PbFI, sheet | HSE06 | theoretical minimum direct band gap: 3.673 eV
rhombohedral Pb4SSeTe2 (R3m, no. 160), +1% isotropic strain within the (0001) plane | SevenNet-0 (machine-learned potential) | total energy per atom referenced to zero strain: 0.991 meV atom⁻¹ | mean in-plane stress (negative in compression): 0.521 GPa
1T-TiTe2 (P-3m1, no. 164) | PBE+D3(BJ) | basal-plane resistivity scaling figure of merit (ρ_0λ): 15.94 10⁻¹⁶ Ω m²
BaSrTi2O6 (Fm-3m), -1.5% uniaxial strain along [111] | PBEsol | lowest zone-center optical phonon frequency (negative if imaginary): -118.6 cm⁻¹
BaV2Sb2O7 (R32) | r2SCAN | net magnetization: 0.0 μ_B/atom
cubic BiRuO3 (Pm-3m, no. 221) | PBEsol | average DOS within approximately ±0.2 eV of the Fermi level: 0.736 states/eV per atom | spin polarization ratio near the Fermi energy: -40.52 % | largest atomic spin magnetic moment: 0.665 μ_B
rock-salt TaC (Fm-3m, no. 225), -2.4% isotropic strain within the (001) plane | PBE | average DOS within approximately ±0.2 eV of the Fermi level: 0.308 states/eV per atom | mean Fermi speed: 9.707 10⁵ m/s | mean in-plane stress (negative in compression): -21.83 GPa
trigonal TaHf2C2Si (P3m1, no. 156) | LDA (remark: doubtful: it includes the strain energy of another functional's geometry) | enthalpy of formation: -0.9 eV atom⁻¹
orthorhombic FeGeSSe (Pmc2_1, no. 26) | MACE-MPA-0 (machine-learned potential) (remark: not the ground state) | Debye temperature from elastic wave velocities: 248.6 K
hexagonal CO2 (P6_222, no. 180), at p = 9 GPa | r2SCAN | ΔV/V: -3.189 %
GeBrI, ultrathin sheet, biaxial in-plane strain ε = +1.5% | PET-OMat-S (machine-learned potential) | total energy per atom referenced to zero strain: 2.041 meV atom⁻¹ | average in-plane stress (tensile positive): 0.414 N/m
tetragonal La2NiHfO6 (P4/mmm, no. 123) | MACE-MPA-0 (machine-learned potential) | V/N: 13 A^3/atom
Li2NbBiO6 (R3), R3 order with 46% unlike pairs | MACE-MPA-0+D3(BJ) (machine-learned potential) | V/N: 12 A^3/atom
monoclinic WMoSe2Te2 (Pm, no. 6), under uniaxial strain of +1% in the [100] direction | rev-vdW-DF2 | average DOS within approximately ±0.4 eV of the Fermi level: 0.317 states/eV per atom | total energy per atom referenced to zero strain: 1.083 meV atom⁻¹ | uniaxial tensile stress (negative in compression): 1.437 GPa
CsRbPb2I6 (P4/mmm) | PBE+D3(BJ) | hole conductivity effective mass (directional harmonic mean): 0.118 m_0
tetragonal FeCo2Pt2 (I4/mmm, no. 139), with the lattice vectors of FeCo2Ni2 | PBEsol | net magnetization: 0.9 μ_B/atom